First-principles data

Formula & Space group & Functional & D(E) averaged from about 0.4 eV below to about 0.4 eV above E$_{F}$ [states/eV per atom] & Maximum spin magnetic moment on a single atom [μ_B] & Largest single-atom μ$_{orb}$ (magnitude) [μ_B] \\
\hline
In$_{3}$V$_{2}$NiSe$_{6}$ (indium vanadium nickel selenide) & P$\bar{6}$2m & r²SCAN+SOC & 0.476 & 1.389 & 0.017 \\